Within GGA-PBE, a neutral C vacancy defect (Vac_C) (site 2 of 2) in rhombohedral Zr5Al2C3 (R-3m) (30 atoms per supercell, pure elements as reference) (remark: doubtful: it includes the strain energy of another functional's geometry) is found to have a ΔEf of 3.04 eV.
A neutral Ge vacancy (site 2 of 2) in Ge3SiO8 (C2/m) (36-atom cell, from the pure elements) was studied in MACE-MPA-0 (machine-learned potential), where its ΔEf equals 10.46 eV.
Within GGA-PBE, a neutral Te vacancy defect (Vac_Te) (site 1 of 3) in triclinic ordered CdSe0.5Te0.5 (P1) (24 atoms per supercell, pure elements as reference) (remark: doubtful: it includes the strain energy of another functional's geometry) is found to have a ΔEf of 2.13 eV.
Within r²SCAN, a neutral monovacancy (Vac_Os) in hexagonal close-packed Os (referenced to the elemental phases, 36 atoms per supercell, biaxial ε∥ = +1.5% in (0001)) (remark: doubtful: it includes the strain energy of another functional's geometry) is found to have a ΔEf of 3.32 eV.
Within PBE+D3(BJ), a neutral Cd-on-Hg antisite defect (Cd_Hg) in trigonal Cd2HgSe3 (P3m1) (24 atoms per supercell, pure elements as reference) (remark: doubtful: it includes the strain energy of another functional's geometry) is found to have a ΔEf of -0.47 eV.
A neutral Zn-on-Mg antisite (site 2 of 3) in Mg6ZnO7 (C2/m) (42-atom cell, from the pure elements) was studied in PET-OMat-S (machine-learned potential), where its ΔEf equals 2.78 eV.
Within GGA-PBEsol, the neutral S self-interstitial (S_i) in cubic ordered ZnTe0.75S0.25 (P-43m) (32 atoms per supercell, pure elements as reference) is found to have a ΔEf of 0.94 eV.
Within PET-OMat-S+D3(BJ) (machine-learned potential), a neutral Ga vacancy (site 2 of 3) in GaAlN2 (Cm) (24-atom cell, from the pure elements) is found to have a ΔEf of 7.64 eV.